[HSE06] TiAuAl in I4mm, (110) surface, 8.3 Å film: E_vac − EF = 4.39 eV
[r²SCAN] HfTa4C5 (110) surface in I4/m, 10.0 Å thick: E_vac − EF = 3.77 eV
[r²SCAN] CuClI (100) surface in P-1, 12.1 Å thick: E_vac − EF = 6.21 eV
[HISS] Cu2SiTe3 (010) surface in Cc, 6.2 Å thick (remark: doubtful): E_vac − EF = 5.62 eV
[rVV10] SbSe2 in P-3m1, 2D sheet, thickness of 3 layers: E_vac − EF = 5.61 eV
[r²SCAN] MgZn2P2, (11-20) film, about 8 Å thick (on the ordered crystal's own axes), with Cu for the outermost Zn: E_vac − EF = 4.99 eV
[HSE06] AuSn3Sb (010) surface in P2_1/c, 4.5 Å thick: E_vac − EF = 4.44 eV
[PBEsol] ZrPd7As2 (100) surface in I4/mmm, 6.1 Å thick: E_vac − EF = 4.55 eV
[SG4] RuB (10-10) surface in P6_3/mmc, 7.4 Å thick: E_vac − EF = 5.01 eV
[PBEsol] GdCoSi3 in I4mm, (100) surface, 6.0 Å film: E_vac − EF = 4.22 eV
[HSE06] Sc6O5 (010) surface in C2/m, 4.7 Å thick: E_vac − EF = 2.88 eV
[HISS] Ti5MnIr6 (001) surface in P2/m, 13.2 Å thick (remark: not the ground state; doubtful): E_vac − EF = 4.70 eV
[SOGGA] Ca5Ag4Zn (110) surface in P4/mmm, 10.3 Å thick: E_vac − EF = 2.87 eV
[PBEsol] rock-salt NpSe (110) surface, 6.0 Å thick: E_vac − EF = 2.89 eV
[r²SCAN] Sr3PdP4 (010) surface in Immm, 13.6 Å thick: E_vac − EF = 3.29 eV
[HSE06] LaSnSe (100) surface in I4/mmm, 8.4 Å thick: E_vac − EF = 4.37 eV
[r²SCAN] PtAu4Ag4 (100) surface in I4/mmm, 8.5 Å thick: E_vac − EF = 4.39 eV
[PBEsol] Y6AlSb2 in P-62m, (10-10) surface, 7.1 Å film: E_vac − EF = 3.17 eV
[r²SCAN+SOC] SrLaIn (11-20) surface in P6_3/mmc, 11.2 Å thick: E_vac − EF = 3.16 eV
[r²SCAN] CrIr5, (10-10) film, about 12 Å thick ({11-20} on the underlying hexagonal axes) (remark: doubtful: a missing or small moment may come from starting with too little spin, or none): E_vac − EF = 5.04 eV
[MGGAC] LaPdGaAl in R3m, (11-20) surface, 6.4 Å film: E_vac − EF = 3.87 eV
[r²SCAN] TiW4 (110) surface in I4/m, 14.9 Å thick: E_vac − EF = 4.05 eV
[MVS] YHfN2 in R-3m, (11-20) surface, 8.2 Å film: E_vac − EF = 2.71 eV
[PBEsol] VGe2 (11-20) surface in P6_222, 6.3 Å thick: E_vac − EF = 4.23 eV
[PBEsol] Ag4SbSe4 (110) surface in C2/m, 14.7 Å thick: E_vac − EF = 5.24 eV
[PBEsol] YAuAgIn (110) surface in F-43m, 9.7 Å thick: E_vac − EF = 3.94 eV
[r²SCAN] TaNbMo2 (010) surface in Cmm2, 11.4 Å thick: E_vac − EF = 4.62 eV
[MS-B86bl] MgAg2In (110) surface in Fm-3m, 7.0 Å thick: E_vac − EF = 4.16 eV
[vdW-DF-cx] TiMn2Al (110) surface in Fm-3m, 10.4 Å thick (remark: doubtful): E_vac − EF = 4.59 eV
[r²SCAN] Ru2RhCoAl4 (11-20) surface in R3m, 10.4 Å thick: E_vac − EF = 4.74 eV
[LDA] AgP2VS6, neutral P-on-S antisite (site 3 of 3) in a sheet, 20-atom cell (remark: not the ground state; doubtful): E_vac − EF = 5.66 eV
[r²SCAN] LaPt2Ga (11-20) surface in P6_3/mmc, 10.9 Å thick: E_vac − EF = 3.65 eV